Within DFT (r2SCAN), the (011) surface of YPtZn (Pnma) (remark: on (011), C next to Y, H to Pt and Y) is found to have a dissociative adsorption barrier of gas-phase CH4 (r2SCAN) of 0.681 eV, a r²SCAN barrier height ΔE‡ for dissociating adsorbed CH4 of 0.90 eV, a r2SCAN transition-state energy for CH4 dissociation of 0.68 eV and a r2SCAN energy of CH4 fragments coadsorbed on neighboring sites of -0.15 eV.
a (110)-oriented TaGe surface (P213, No. 198) was studied in DFT (r2SCAN) (remark: on (110), next to Ta), where its dissociative adsorption barrier of gas-phase CH4 (r2SCAN) equals 0.572 eV, its r2SCAN energy of CH4 fragments coadsorbed on neighboring sites equals -0.07 eV and its r2SCAN transition-state energy for CH4 dissociation equals 0.57 eV.
a (001)-oriented Fe2Zn5 surface (C2/m, No. 12) was studied in DFT (r2SCAN) (remark: on (001), next to Zn), where its dissociative adsorption barrier of gas-phase CH4 (r2SCAN) equals 1.61 eV, its r2SCAN transition-state energy for CH4 dissociation equals 1.61 eV and its r2SCAN energy of CH4 fragments coadsorbed on neighboring sites equals 0.58 eV.
The (0001) surface of MgNi3Rh3P4 (P-6m2) was studied in DFT (r2SCAN) (remark: on the MgRh3P side of (0001), next to Rh), where its dissociative adsorption barrier of gas-phase CH4 (r2SCAN) equals 0.848 eV, its r²SCAN barrier height ΔE‡ for dissociating adsorbed CH4 equals 1.03 eV and its r2SCAN transition-state energy for CH4 dissociation equals 0.85 eV.
Within DFT (r2SCAN), a (110)-oriented CsCl-type SrCd surface (remark: on (110), C next to Sr, H to Cd and Sr) is found to have a dissociative adsorption barrier of gas-phase CH4 (r2SCAN) of 1.151 eV and a r2SCAN transition-state energy for CH4 dissociation of 1.15 eV.
a (0001)-oriented Ti8O surface (P-3m1, No. 164) was studied in DFT (r2SCAN) (remark: on the Ti side of (0001), next to Ti), where its dissociative adsorption barrier of gas-phase CH4 (r2SCAN) equals 0.188 eV, its r2SCAN transition-state energy for CH4 dissociation equals 0.19 eV and its r2SCAN energy of CH4 fragments coadsorbed on neighboring sites equals -1.94 eV.
Within DFT (r2SCAN), a (100)-oriented SrCu4Al2 surface (I4/mcm, No. 140) (remark: on (100), C next to Sr, H to Cu and Sr) is found to have a dissociative adsorption barrier of gas-phase CH4 (r2SCAN) of 1.363 eV, a r²SCAN barrier height ΔE‡ for dissociating adsorbed CH4 of 1.54 eV and a r2SCAN transition-state energy for CH4 dissociation of 1.36 eV.
Within DFT (r2SCAN), the (10-1) surface of Li4CrTiO6 (C2) (remark: on (10−1), C next to Cr, H to Cr and O) is found to have a dissociative adsorption barrier of gas-phase CH4 (r2SCAN) of 1.31 eV, a r²SCAN barrier height ΔE‡ for dissociating adsorbed CH4 of 1.40 eV and a r2SCAN transition-state energy for CH4 dissociation of 1.31 eV.
Within DFT (r2SCAN), a (01-18)-oriented Hf3TiC4 surface (R-3m, No. 166) (remark: on (01−18), C next to Hf, H to C and Hf) is found to have a dissociative adsorption barrier of gas-phase CH4 (r2SCAN) of 1.085 eV, a r²SCAN barrier height ΔE‡ for dissociating adsorbed CH4 of 1.21 eV and a r2SCAN transition-state energy for CH4 dissociation of 1.09 eV.
a (11-21)-oriented PrHgTl surface (P-62m, No. 189) was studied in DFT (r2SCAN) (remark: on the HgTl side of (11−21), C next to Pr, H to Pr and Tl), where its dissociative adsorption barrier of gas-phase CH4 (r2SCAN) equals 1.12 eV, its r²SCAN barrier height ΔE‡ for dissociating adsorbed CH4 equals 1.36 eV, its r2SCAN transition-state energy for CH4 dissociation equals 1.12 eV and its r2SCAN energy of CH4 fragments coadsorbed on neighboring sites equals 0.50 eV.
Within DFT (r2SCAN), a (001)-oriented Hf4AgZn surface (P4/mmm, No. 123) (remark: on (001), next to Hf) is found to have a dissociative adsorption barrier of gas-phase CH4 (r2SCAN) of 1.092 eV, a r2SCAN energy of CH4 fragments coadsorbed on neighboring sites of -0.22 eV and a r2SCAN transition-state energy for CH4 dissociation of 1.09 eV.
a (10-10)-oriented NaRh6B4 surface (P6/mmm, No. 191) was studied in DFT (r2SCAN) (remark: on the NaRh2 side of (10−10), next to Rh), where its dissociative adsorption barrier of gas-phase CH4 (r2SCAN) equals 0.106 eV, its r²SCAN barrier height ΔE‡ for dissociating adsorbed CH4 equals 0.40 eV, its r2SCAN transition-state energy for CH4 dissociation equals 0.11 eV and its r2SCAN energy of CH4 fragments coadsorbed on neighboring sites equals -0.76 eV.
Within DFT (r2SCAN), a (111)-oriented MnCo7 surface (Fm-3m, No. 225) (remark: on the Co side of (111), next to Co) is found to have a dissociative adsorption barrier of gas-phase CH4 (r2SCAN) of 0.811 eV, a r2SCAN energy of CH4 fragments coadsorbed on neighboring sites of -0.16 eV and a r2SCAN transition-state energy for CH4 dissociation of 0.81 eV.
a (211)-oriented A15 Nb3Sn surface was studied in DFT (r2SCAN) (remark: on (211), next to Nb), where its dissociative adsorption barrier of gas-phase CH4 (r2SCAN) equals 0.181 eV, its r²SCAN barrier height ΔE‡ for dissociating adsorbed CH4 equals 0.48 eV, its r2SCAN transition-state energy for CH4 dissociation equals 0.18 eV and its r2SCAN energy of CH4 fragments coadsorbed on neighboring sites equals -1.03 eV.
a (110)-oriented GdIn surface (P4/mmm, No. 123) was studied in DFT (r2SCAN) (remark: on (110), next to Gd), where its dissociative adsorption barrier of gas-phase CH4 (r2SCAN) equals 1.16 eV and its r2SCAN transition-state energy for CH4 dissociation equals 1.16 eV.
a (010)-oriented La3Cu3In surface (Cmcm, No. 63) was studied in DFT (r2SCAN) (remark: on the Cu side of (010), C next to La, H to Cu and La), where its dissociative adsorption barrier of gas-phase CH4 (r2SCAN) equals 0.544 eV, its r²SCAN barrier height ΔE‡ for dissociating adsorbed CH4 equals 0.75 eV, its r2SCAN transition-state energy for CH4 dissociation equals 0.54 eV and its r2SCAN energy of CH4 fragments coadsorbed on neighboring sites equals -0.58 eV.